First-principles data

r2SCAN shifted to the HSE06 gap run on Na3BP2O8 (C2/c, no. 15) finished: refractive index at 589 nm (perpendicular to the bc plane) = 1.53, refractive index at 589 nm (along b) = 1.53, refractive index at 589 nm (along c) = 1.54
DFT (r2SCAN) run on YZrPd6 (P4/mmm, no. 123) finished: interband ε2 (3 eV) = 21, interband ε2 (5 eV) = 9.5
DFT (r2SCAN) run on NaCl-type PaP finished: plasma frequency = 2.95 eV, rms Fermi velocity = 2.96 ×10⁵ m/s, resistivity times mean free path = 19.3 ×10⁻¹⁶ Ω m²
hybrid DFT (HSE06) run on FePS (P21/c, no. 14) finished: computed band gap = 1.19 eV; vs experimental value: band gap 0.25 eV (arsenopyrite type, ceramic, thermal gap, from data above 500 K, resistivity versus temperature)
DFT (r2SCAN) run on LaScCo4B4 (P4/mmm, no. 123) finished: states at the Fermi level = 0.30 per eV per atom
r2SCAN+rVV10 run on C8H4Br2O2 (C2/c, no. 15) finished: distance to the next valence band = 0.00 eV
DFT (r2SCAN) run on Ti2WSi2 (P4/mbm, no. 127) finished: absorption of a small sphere in water (400 to 700 nm) = 12 μm²/μm³, absorption of a small sphere in water (700 to 1350 nm) = 5.0 μm²/μm³
DFT (r2SCAN) run on V6W3Ru (P21/m) finished: field gradient Vzz (Ru) = -2.17 ×10²¹ V/m², field gradient's asymmetry (Ru) = 0.30, quadrupole coupling size (Ru) = 24.1 MHz, highest NQR line (Ru) = 7.11 MHz
DFT (r2SCAN) run on Ti2NbMn2 (Cmcm, no. 63) finished: field gradient Vzz (Nb) = -4.10 ×10²¹ V/m², field gradient's asymmetry (Nb) = 0.07, quadrupole coupling size (Nb) = 31.7 MHz, highest NQR line (Nb) = 5.29 MHz
hybrid DFT (HSE06) run on RbCdPuTe3 (Cmcm) finished: computed band gap = 1.71 eV
DFT (r2SCAN) run on Sc3Mg3PtSi2 (P-62m, no. 189) finished: nearest neighbours (Mg–Pt) = 2.65 Å, nearest neighbours (Mg–Si) = 2.67 Å, nearest neighbours (Sc–Pt) = 2.89 Å
DFT (r2SCAN) run on Ca2MgNi4Ge3 (P-4m2, no. 115) finished: permittivity at 633 nm (ε1) = -8.2, permittivity at 633 nm (ε2) = 14
DFT (r2SCAN) run on TaNbNi (Ima2, no. 46) finished: colour CIELAB (L*) = 81, colour CIELAB (a*) = 0.00, colour CIELAB (b*) = 6, colour CIELAB (C*) = 6
r2SCAN+rVV10 run on C9H8N2O (P-1) finished: nearest neighbours (H–N) = 1.02 Å, nearest neighbours (C–H) = 1.08 Å, nearest neighbours (C–O) = 1.23 Å, nearest neighbours (C–N) = 1.32 Å
r2SCAN+rVV10 run on C6H6N4S2 (P21/c) finished: elastic constant (C11) = 27.1 GPa, elastic constant (C12) = 12.5 GPa, elastic constant (C13) = 14.5 GPa, elastic constant (C22) = 25.1 GPa, elastic constant (C23) = 19.8 GPa, elastic constant (C33) = 32.1 GPa
DFT (r2SCAN) run on Sc2Co3Pt (P63/mmc, no. 194) finished: resistivity times mean free path along worst axis = 20.5 ×10⁻¹⁶ Ω m², spin polarisation of current = 18 %